Computed values

## Ta8Ni3Pt (space group I4/m)
PET-OMat-S (machine-learned potential) results
ΔH_f: -0.3 eV/atom

## C14H10N2 (space group P21/c)
rVV10 results
ΔH_f: -0.1 eV/atom

## W-Ir-Rh-Al compound W4IrRhAl6 (space group #164)
DFT-PBEsol results
ΔH_f: -0.3 eV/atom

## Zr4GaSi (space group I422)
DFT-PBEsol results
ΔH_f: -0.7 eV/atom

## Hf4Ru5Ga (space group P4/mmm)
DFT-PBEsol results
ΔH_f: -0.7 eV/atom

## ordered ScAs0.5Sb0.5 (space group #166)
DFT-r2SCAN results
ΔH_f: -1.4 eV/atom

## AlCoNi2C (space group P4/mmm)
PET-OMat-S (machine-learned potential) results
ΔH_f: -0.2 eV/atom

## AuBiAs (gold bismuth arsenide) (space group #198)
DFT-HSE06 results
ΔH_f: 0.0 eV/atom

## HfIr7 (space group Fm-3m)
DFT-HSE06 results
ΔH_f: -0.5 eV/atom

## barium platinate (space group #63)
SCAN+rVV10 results
ΔH_f: -1.8 eV/atom

## zinc silicon nitride (space group #160)
PBEsol+D3(BJ) results
ΔH_f: -0.6 eV/atom

## AgAl3P2Se2 (space group #115)
PBEsol+D3(BJ) results
remark: doubtful: it includes the strain energy of another functional's geometry
ΔH_f: -0.5 eV/atom